Computed values

crystal, symmetry, system, theory, remark, result
Cu2ZnSnS4 (copper zinc tin sulfide), I-4, "[001] axis strained by +3%, remaining dimensions unchanged", evGW0@r2SCAN, -, calculated smallest direct gap 0.931 eV
KTiO3 (potassium titanium oxide), C2/m, -, DFT-r2SCAN, doubtful, orientationally averaged effective hole mass (harmonic average) 3.367 mₑ